Task: estimate the r2SCAN+rVV10 result for the reaction H* + H* → H2(g) (recombinative desorption) at neighbouring atoms of two dimers in one row (Si-H and Si-H) on H-covered Si(001)-2×1, with one Ge atom just under the site (lateral cell area of 2.36 nm²).
Answer: TS distance between the two H atoms that become bonded 0.79 angstrom, TS bond length of the shorter of the two Si–H bonds that are cleaved 2.31 angstrom, transition-state interatomic distance of the Si–H bond broken in the reaction, larger of two values 2.31 angstrom and lower bound on ν‡ (imaginary mode, absolute value) 304 cm-1